Sn2Cd2ZnTe5 (R3m, rhombohedral) by r2SCAN+D3(BJ)-ATM → average volume per atom 37 Å³ per atom
La6IrO12 (R-3, rhombohedral) by DFT (PBEsol) → Voigt–Reuss–Hill shear modulus 52.23 GPa, E_VRH 138.4 GPa, C11 200.8 GPa, C12 105.2 GPa, C13 90.59 GPa, C33 210.5 GPa
CrMn2Ga (Fm-3m, cubic) by PBEsol+SOC (remark: doubtful: the result may owe much to the strain of another method's geometry) → density of electronic states g(E) within roughly 0.2 eV on either side of the Fermi level 0.938 states/eV per atom, maximum spin magnetic moment on a single atom 3.392 μ_B, magnitude of the largest atomic orbital magnetic moment 0.019 μ_B
CdZrSeO6 (P312) by LDA+U → Debye characteristic temperature from elastic data 405.7 K